First-principles data

According to r2SCAN, Sn on Si's site next to interstitial H in α-quartz SiO2 (space group P3221) (charge -1, atom: O with 1 H at 0.99 Å and 1 Si at 1.58 Å, 1.0 Å from the defect) has a net Bader charge on O in the ground state of -1.52 e and a defect-induced change in the Bader charge on oxygen of 0.10 e.